- La$_{2}$AgGa$_{2}$(1 0 0) surface [P4/mbm, tetragonal], 14.2-Å-thick slab: r2SCAN+D3(BJ) WF 3.05 eV
- MoPt(1 0 1) surface [P4/mmm, tetragonal], 4.5-Å-thick slab: BEEF-vdW WF 5.24 eV
- Hf2TiNbN4 [R3m], (11-20) surface, 7.8 Å film: DFT-HSE06 WF 3.31 eV
- CaMgAu$_{2}$, film with its surfaces parallel to the (10$\bar{1}$0) planes, thickness: approx. 9 Å, indexing: ordered cell: HSEsol WF 3.22 eV
- Y4Ag [I4/mmm], (101) surface, 10.4 Å film: SOGGA WF 2.87 eV
- Ta2NbWC2 [P3m1], (11-20) surface, 4.6 Å film: vdW-DF3-opt2 WF 3.92 eV
- Sc$_{5}$MnCu$_{4}$(1 1 0) surface [P4/mmm, tetragonal], 6.7-Å-thick slab: DFT (LDA) WF 3.61 eV
- Hf$_{8}$Sn(1 0 0) surface [I4/mmm, tetragonal], 14.2-Å-thick slab: vdW-DF-C09 WF 3.09 eV